First-principles data

Task: estimate the hybrid DFT (HSE06) result for ZrAg2Te3 [C2/m].
Answer: computed energy gap 1.0 eV

Task: estimate the r2SCAN+rVV10 result for SnK4Se4 (011) [Pnma].
Answer: ionization energy 4.2 eV

Task: estimate the DFT (r2SCAN) result for the neutral V_{O} defect in CaGe4O9 [P321].
Answer: change in total cell magnetization due to one vacancy 0.00 μ_B

Q: What does r2SCAN+U give for TiCo15Ba16O48 [P-1]?
A: The mass density is 6.02 g/cm³ and the E_hull (compound itself excluded from the hull) is 8 meV atom⁻¹.

Q: What does DFT (r2SCAN) give for Ni2Ta3 (107) [I4/mmm] (spin-unpolarized)?
A: The surface energy σ is 2.8 J m-2.

Task: estimate the r2SCAN+rVV10 result for SbAsS3 (010) [P2_1/c].
Answer: surface energy σ 0.2 J m-2

Q: What does DFT (r2SCAN) give for SnHf3Sr4O12 [P-1]?
A: The net spin moment is 0.0 μ_B/atom.

Q: What does DFT (r2SCAN) give for the (-132) surface of Mg8Hg3ZnSe12 [P1]?
A: The surface energy σ is 0.4 J m-2.

Q: What does DFT (r2SCAN) give for Pd21Pr2P6 [Fm-3m]?
A: The cell volume per atom is 16 Å3/atom.

Q: What does r2SCAN0 give for Hf7BiBaO16 [P1]?
A: The computed E_g (direct) is 3.33 eV, the mass density is 9.65 g/cm³ and the E_hull (compound itself excluded from the hull) is 105 meV atom⁻¹.

Task: estimate the hybrid DFT (HSE06) result for CuRbO [I4/mmm].
Answer: computed energy gap 2.8 eV

Task: estimate the DFT (PBEsol) result for epsilon-tricopper antimonide.
Answer: bulk modulus K 108 GPa

Task: estimate the the study of adsorption in HSE06 (starting from r2SCAN's structures) result for GaHf4N2 (130) [Cmcm].
Answer: adsorption energy E_ads of H at the HSE06 level -1.43 eV

Q: What does BEEF-vdW, on RPBE's structures give for the (31-2) surface of Ta2V3C4 [C2/m]?
A: The BEEF-vdW adsorption energy of CO is -1.51 eV.

Q: What does DFT (r2SCAN) give for Y5Co5Ga [Cmcm]?
A: The G-modulus is 29 GPa and the modulus of elasticity in tension is 76 GPa.

Task: estimate the DFT (r2SCAN) result for LuNi2Si3 [I4/mmm].
Answer: G-modulus 82 GPa and modulus of elasticity in tension 207 GPa

Task: estimate the DFT (r2SCAN) result for ScIn3N4 [Cm].
Answer: bulk modulus K 142 GPa

Q: What does DFT (r2SCAN) give for Ni6HfSi4 (20-21) [P-6m2] (remark: on the NiSi side of (20−21), N next to Hf, H to Hf and Ni)?
A: The ΔE‡_diss(NH3*, r²SCAN) is 0.83 eV and the E_TS for NH3 dissociation in r2SCAN is -0.671 eV.

Q: What does DFT (r2SCAN) give for Ir4MgB4 (130) [P4_2/n]?
A: The surface energy σ is 1.5 J m-2.

Q: What does DFT (PBEsol) give for Zr3P (001) [P4_2/n]?
A: The surface energy σ is 2.0 J m-2.

Q: What does DFT (r2SCAN) give for TiPb3O5 [Pnma]?
A: The formation energy per atom is -1.8 eV per atom.

Task: estimate the an optimally tuned hybrid (PBE-based) result for ZrLi2TeO6 [R3].
Answer: tuned short-range exact-exchange mixing parameter 26.4 % and Wannier function spread (tuning orbital) 1.40 Å²

Task: estimate the DFT (r2SCAN) result for InZnAsSe [Pmn2_1] (remark: no self-trapped carrier was found).
Answer: self-trapping energy of the hole polaron 0.00 eV

Task: estimate the PET-MAD, in a cluster expansion on structures that the potential relaxed and DFT didn't result for Ti4C3N [Pm-3m] (pair: C N) (remark: not scaled to DFT).
Answer: antisite fraction at 1000 K (MLIP cluster expansion scaled to DFT) 75 % and ordering energy from an MLIP-based cluster expansion, scaled to DFT -5 meV atom⁻¹

Q: What does DFT (r2SCAN) give for Mn4ZrCaSi4 [P4/mmm]?
A: The bulk modulus K is 128 GPa.

Task: estimate the DFT (r2SCAN) result for D019 Fe3Ge [P6_3/mmc].
Answer: mass density 8.13 g/cm³, E_hull (compound itself excluded from the hull) 37 meV atom⁻¹, atomization energy per atom 4.51 eV per atom and density of states at the Fermi energy 0.53 per eV per atom

Q: What does DFT (r2SCAN) give for o-ytterbium manganite (remark: the magnetic order is undecided)?
A: The net spin moment is 0.6 μ_B/atom.

Task: estimate the derived from HSE06, and from the study of self-trapping (r2SCAN+rVV10, with the carrier's self-interaction removed), with any spin-orbit correction result for Ba2ZnO3 [C2/c].
Answer: computed separation of the self-trapped hole level from the CBM (any SOC correction included in the gap) 3.65 eV

Task: estimate the r2SCAN+rVV10 result for Cd5TeS4 [P3m1].
Answer: G-modulus 15 GPa and modulus of elasticity in tension 41 GPa

Q: What does HSE06, as a correction to r2SCAN+rVV10 give for ReMnF6 (01-12) [R-3]?
A: The HSE06 depth of the valence band maximum below the vacuum level is 8.19 eV and the HSE06 electron affinity of the most stable surface is 4.13 eV.

Task: estimate the DFT (r2SCAN) result for WInO4 (0001) [P-3m1].
Answer: adsorption energy of the undissociated H2 molecule with the r²SCAN meta-GGA -0.06 eV

Task: estimate the r2SCAN, harmonic result for RhNi3La2 [R-3m].
Answer: min ω_opt(Γ) (r2SCAN, < 0 if imaginary) 86 cm^-1, largest vibrational wavenumber at the Brillouin-zone centre (r2SCAN, LO shift omitted) 226 cm^-1, r2SCAN frequency of the softest cell-doubling mode (imaginary shown as negative) 42 cm^-1, max. imag. phonon freq. (r2SCAN, listed as negative, 0 if none) 0 cm^-1, maximum phonon frequency (r2SCAN) 226 cm^-1 and r2SCAN phonon frequency averaged over all modes 128 cm^-1